First-principles data

At the revTPSS level, Sn2Ge3STe4 in Cm shows a calculated width of the largest electronic gap close to E$_F$ of 0.482 eV and a calculated E$_{gap}$ (HOMO-LUMO) of 0.482 eV.

At the r2SCAN level, CoNi2Al4 in C2/m shows a cell parameter a of 8.793 Å, a cell length b of 3.118 Å, a lattice parameter c of 6.232 Å, a mass density of 5.547 g cm⁻³, an avg. NN distance r$_{NN}$ of 2.424 Å and a lattice parameter β (conventional cell) of 95.14 deg.

According to HSE06, Ir$_5$Rh$_4$ in Immm, No. 71 (remark: doubtful: it includes the strain energy of another functional's geometry) has a formation energy of -0.01 eV atom⁻¹.

According to r2SCAN+D3(BJ), Sc substituting for Ti (site 1 of 2) in hexagonal BaTiO3 in P63/mmc (1 in 6) has a M$_{tot}$ per cell of 1 μB and a largest on-site spin moment of 0.126 μB.

According to HSE06, the (0 0 1) facet of gallium antimonide in P4$_2$/mnm, No. 136 (8.7 Å film) has an IP of 5.17 eV. When GaSb (F-43m) is measured, the ionisation energy is 4.91 eV.

At the r2SCAN level, the (1 1 0) facet of VNiGa$_2$ in P4/mmm, No. 123 (5.7 Å film) (remark: doubtful) shows a surface energy γ of 1.42 J/m^2.

At the r2SCAN+D3(BJ)-ATM level, a neutral vacant copper site (Va$_{Cu}$) (2-fold site) in vesignieite (BaH$_2$Cu$_3$V$_2$O$_{10}$) in C2/m, No. 12 (36-atom cell, from the pure elements) (remark: not the ground state) shows an energy of formation of 2.63 eV.

According to PET-MAD-S 1.6+D3(BJ) (machine-learned potential), HfZrSSe$_3$ in Cm, No. 8 has a lowest zone-center optical phonon frequency (negative if imaginary) of 59.81 cm-1.

At the PBEsol level, a (100)-oriented monoclinic AuKCl2 surface in C2/m (12.2 Å thick film) shows an IP of 6.29 eV.

At the LDA level, the (1 1 1) facet of Y$_6$Al$_2$N in Fm$\bar{3}$m, No. 225 (21.9 Å film) shows a DOS near E$_F$ (about ±0.2 eV) of 0.865 states/eV per atom.

At the PBEsol level, La6Pt4NiAuIn6 in P-62m shows a bulk elastic modulus of 92 GPa.

According to SevenNet-0 (machine-learned potential), K$_6$H$_4$ClF in C2/m, No. 12 has an arithmetic mean of the Voigt and Reuss shear moduli of 9.67 GPa, a VRH Young's modulus of 24.34 GPa, a frequency of the highest optical mode at Γ in the computed cell of 643.1 cm-1, an alloy formation enthalpy from the P$\bar{3}$m1 parent compounds K$_3$H$_2$F and K$_3$H$_2$Cl of 14.31 meV atom⁻¹, a Poisson's ratio (Hill) of 0.259 and a polycrystalline longitudinal elastic wave velocity v$_l$ of 4.230 km/s.

At the r2SCAN level, the (0 0 1) facet of TaV$_2$Ge$_6$ in C222, No. 21 (19.8 Å film) shows an avg. NN distance r$_{NN}$ of 2.582 Å, a height difference between the highest and lowest nuclei in the film of 18.11 Å and a shortest interatomic distance of 2.514 Å.

According to r2SCAN, the (11$\bar{2}$0) facet of KPtO$_6$I in P312, No. 149 (7.8 Å film) has a surface energy γ of 1.15 J/m^2.

At the r2SCAN level, an aluminum-for-iron substitution (Al$_{Fe}$) (site 1 of 2) in alpha-iron(II) molybdate (1 in 4) shows a cell parameter a of 9.584 Å, a cell length b of 8.755 Å, a lattice parameter c of 7.560 Å, a ⟨d$_{NN}$⟩ (dopant site, 6-fold coordination) of 1.926 Å and a relative change in volume per atom of -2.172 %.

According to r2SCAN, a sulfur-for-selenium substitution (S$_{Se}$) (site 2 of 8) in V$_9$Se$_8$ in P1, No. 1 (1 in 16) has a cell parameter a of 6.696 Å, a cell length b of 6.728 Å, a lattice parameter c of 6.780 Å, a ⟨d$_{NN}$⟩ (dopant site, 6-fold coordination) of 2.402 Å and a relative change in volume per atom of -0.753 %.

According to OFR2, a neutral vacant gold site (Va$_{Au}$) in La$_2$Rh$_3$Au in R$\bar{3}$m, No. 166 (24-atom cell, from the pure elements) (remark: doubtful: it includes the strain energy of another functional's geometry) has an energy of formation of 2.53 eV.

According to r2SCAN, Pb substituting for Tl (site 1 of 2) in KTl in P63/mmc (1 in 16) (remark: doubtful) has a lattice parameter c of 12.23 Å and a relative change in volume per atom of -0.807 %.

At the HSE12 level, a neutral vacant selenium site (Va$_{Se}$) in a sheet of ScSeCl (36-atom cell) shows a calculated width of the largest electronic gap close to E$_F$ of 1.451 eV and a largest on-site spin moment of 0.230 μB.

According to r2SCAN+rVV10, the (10$\bar{1}$1) facet of Co$_2$Sb$_3$ in R$\bar{3}$c, No. 167 (10.5 Å film) has a surface energy γ of 1.45 J/m^2.

According to PET-OMAD-S (machine-learned potential), BaYBi in I4/mmm, No. 139 has an average volume per atom of 36.3 Å3/atom.

At the HSE06 level, the (1 0 0) facet of Au$_2$Cu$_8$Si in C2/m, No. 12 (6.3 Å film) shows a calculated band gap of 0.00 eV.

At the PBEsol level, Hf substituting for Ti (site 1 of 2) in Ti2Si2MoC5 in P3m1 (1 in 8) shows a substitution energy of 0.04 eV.

According to PBEsol, the (0 0 1) facet of Hf$_2$Ta$_3$ in C2/m, No. 12 (5.8 Å film) has a surface energy γ of 2.36 J/m^2.

According to HSE06, AgAl in R$\bar{3}$m, No. 166 has a DOS near E$_F$ (about ±0.4 eV) of 0.231 states/eV per atom.

At the HSE06 level, the (11$\bar{2}$0) facet of Mg$_4$ZnSe$_5$ in R3m, No. 160 (8.3 Å film) shows a surface energy γ of 0.45 J/m^2.

At the r2SCAN level, the (0001) facet of Ta$_5$Mo$_2$ in R$\bar{3}$m, No. 166 (6.5 Å film) shows an electron work function of 3.64 eV.

At the HSE06 level, a zinc-for-platinum substitution (Zn$_{Pt}$) (next to 6 Te) in Pt$_2$Te$_3$ in C2/m, No. 12 (1 in 12) shows a substitution energy of 1.34 eV.

According to WC, Sc$_6$RhTe$_2$ in P31m, No. 157 has a DOS near E$_F$ (about ±0.4 eV) of 1.077 states/eV per atom.

At the HSE12 level, a neutral vacant chlorine site (Va$_{Cl}$) in potassium dichloroiodate in C2/c, No. 15 (32-atom cell) shows a calculated E$_{gap}$ (HOMO-LUMO) of 2.417 eV, a M$_{tot}$ per cell of 1 μB and a largest on-site spin moment of 0.486 μB.

According to PBEsol, Rb2TiF5 in Immm has a polycrystalline longitudinal elastic wave velocity v$_l$ of 4.048 km/s, a shear sound speed (polycrystalline) of 2.043 km/s and an elastic-constant Debye temperature T$_D$ of 258.0 K.

According to PBEsol+D3(BJ), the (11$\bar{2}$0) facet of magnesium nitride in R$\bar{3}$c, No. 167 (10.8 Å film) has a CBM depth below vacuum of 2.44 eV.